Computed values

- hydroxylated m-HfO<sub>2</sub>(-111) with terminal and bridging OH coverages of 2.3 and 2.3 nm⁻², Hf atom (bonded to 4 N and C, and to 2 O of the surface) of intact adsorbed Hf(NEtMe)4, 0.76 nm⁻² coverage: r2SCAN ΔSCF on r2SCAN+rVV10 geometries (remark: its lab check passed, but had no case like this; less sure for a transition metal in a compound) core-level Hf 4f7/2 binding-energy shift (relative to the substrate's own line) -0.41 eV, initial-state part of the Hf 4f7/2 shift (relative to the substrate's own line) -0.20 eV, final-state (screening) part of the Hf 4f7/2 shift (relative to the substrate's own line) -0.21 eV